Calculated properties

r2SCAN run on Ca4In3Ge4 [C2/m] finished: calculated density = 4.92 g/cm3, decomposition energy ΔE_d (compound minus competing phases) = 24 meV/atom, cohesive energy E_c = 3.41 eV per atom, N(E_F) = 0.26 per eV per atom
r2SCAN run on NaBi2Cl3 [P6/mmm] finished: calculated density = 5.56 g/cm3, decomposition energy ΔE_d (compound minus competing phases) = 253 meV/atom, cohesive energy E_c = 2.56 eV per atom, N(E_F) = 0.22 per eV per atom
r2SCAN's bands with HSE06's correction to the gap (with spin-orbit coupling) run on MgH2 [Pa-3], temperature: 300, carriers: holes, doping: 19 finished: calculated E_g (with SOC) = 3.62 eV
r2SCAN+D4 run on Hg2IF3 [Cm] finished: enthalpy of formation = -1.2 eV per atom
r2SCAN run on Ga2GeSe2 [P3m1] finished: hole effective mass in the heaviest direction = 3.64 m₀, energy separation to the next band at the valence band maximum = 0.00 eV, minimum CB to CB+1 separation ΔE_min around the CBM = 0.72 eV, minimum splitting between the top two valence bands near the VBM = 0.00 eV, average in-plane electron effective mass (r2SCAN) = 0.13 m₀
r2SCAN run on tetragonal PbTiO3 [P4mm] finished: piezoelectric d coefficient for hydrostatic loading = 72.2 pC/N, algebraically smallest principal piezoelectric strain constant under a polar-axis field = -16.6 pC/N, maximum shear piezoelectric coefficient = 86.4 pC/N, k²_max (thickness-shear mode) = 29.4 %
r2SCAN run on OsBe4Si [F-43m] finished: magnetic moment = 0.0 μ_B/atom
r2SCAN+rVV10 run on ZnGa2ZrN4 [R3m] finished: calculated density = 6.21 g/cm3, decomposition energy ΔE_d (compound minus competing phases) = 20 meV/atom, cohesive energy E_c = 5.04 eV per atom
DD-r2SCANH with spin-orbit coupling run on CsHTe·H2O [P1] finished: calculated band gap = 4.9 eV
r2SCAN run on SrPtSi3 [I4mm] finished: calculated density = 6.59 g/cm3, decomposition energy ΔE_d (compound minus competing phases) = -22 meV/atom, cohesive energy E_c = 4.99 eV per atom, N(E_F) = 0.30 per eV per atom
r2SCAN run on arsenopyrite-type RuSbTe finished: calculated density = 8.70 g/cm3, cohesive energy E_c = 4.06 eV per atom [measured: density 8.87 g/cm³ (arsenopyrite type, 298 K, X-ray density)]
r2SCAN run on O4-LiCoO2 finished: calculated density = 4.90 g/cm3, decomposition energy ΔE_d (compound minus competing phases) = 40 meV/atom, cohesive energy E_c = 4.71 eV per atom [measured: LiCoO2 (layered rhombohedral, R-3m): density 5.05 g/cm³]
r2SCAN run on Rb2Na2BaP2 [R-3m] finished: magnetic moment = 0.0 μ_B/atom
isotropic Eliashberg theory in PBEsol run on BaYTe2 [P63/mmc] finished: T_c (isotropic Migdal–Eliashberg) = 0.0 K
r2SCAN+rVV10 run on PdGeS3 [C2/m] finished: enthalpy of formation = -0.4 eV per atom
Boltzmann equation in PET-MAD, on a structure that the potential relaxed and DFT didn't run on KLi2Cu3N2 [C2], temperature: 300 finished: off-diagonal fraction κ_OD/κ_L at 300 K (phonon Boltzmann transport, MLFF) = 8 %, τ_4ph⁻¹/τ_tot⁻¹ for heat-carrying phonons at T = 300 K (machine-learned potential, Boltzmann equation) = 15 %, thermal-conductivity-weighted median phonon mean free path at 300 K from the BTE with a machine-learning interatomic potential = 11.8 nm
r2SCAN run on Na2ZnGeS4 [Pc] finished: atomic volume = 23 Å3/atom
r2SCAN run on BeB2S4 [P42/m] finished: atomic volume = 24 Å3/atom
the learned potential PET-MAD, at its own relaxed structure and not DFT's run on Zr11Ga5 [P1] finished: MLIP-relaxed volume = 21.17 Å3/atom, MLFF-predicted E_form after MLFF relaxation = -0.380 eV per atom, ML-potential decomposition energy (negative if stable, all structures relaxed with the same potential) = 148 meV/atom
r2SCAN run on LaSbO3 [P21/c] (remark: without LO-TO splitting) finished: highest-frequency Γ mode without LO–TO splitting = 783 cm⁻¹
r2SCAN run on La2H5 [P4/mmm] finished: calculated density = 5.30 g/cm3, decomposition energy ΔE_d (compound minus competing phases) = 6 meV/atom, cohesive energy E_c = 3.50 eV per atom, N(E_F) = 0.19 per eV per atom
r2SCAN with independent particles and HSE06's gap run on HfZrO2Se2 [P21] finished: high-frequency dielectric constant ε_∞ in the independent-particle approximation = 7.36, constringence = 14.3, spread in the absorption edge across light polarizations = 0.01 eV, maximum theoretical power conversion efficiency (PCE) of a solar absorber layer 500 nm thick = 0.4 %, absorption coefficient at 589 nm = 0.00 per μm
r2SCAN+rVV10 run on RbTlAl2Te4 [I422] (remark: without LO-TO splitting) finished: highest-frequency Γ mode without LO–TO splitting = 342 cm⁻¹
r2SCAN+rVV10 run on FeIn2GaTe4 [C2] finished: electron effective mass for density of states calculations = 3.23 m₀, lightest principal electron mass = 1.29 m₀, effective electron mass m_n* in the direction of largest mass = 3.67 m₀, vertical energy gap from the conduction band edge to the next band up = 0.11 eV, density of states effective mass of holes m_dh = 0.84 m₀, m_h* along the lightest direction = 0.46 m₀
r2SCAN run on LiRh2Sb [Fm-3m] finished: atomic volume = 14 Å3/atom
r2SCAN run on RbTiF5 [Pmmn] finished: decomposition energy ΔE_d (compound minus competing phases) = 47 meV/atom
r2SCAN+rVV10 run on Sc2CI2 [R-3m] finished: enthalpy of formation = -1.0 eV per atom
r2SCAN run on CaCdPb [P-62m] finished: calculated band gap = 0.0 eV
r2SCAN+rVV10 run on BiTeI [Pnma] finished: static dielectric constant κ = 31
r2SCAN+rVV10 run on Ba7Ga4Sb9 [Pmmn] finished: enthalpy of formation = -1.0 eV per atom
PBE run on DyPd2Bi [Fm-3m], compare: mixture (remark: 4f levels left out) finished: equilibrium volume V_0 (GGA-PBE) = 20.89 Å3/atom, PBE formation energy = -0.740 eV per atom
r2SCAN run on ThRh3B [P63/mmc] finished: enthalpy of formation = -0.8 eV per atom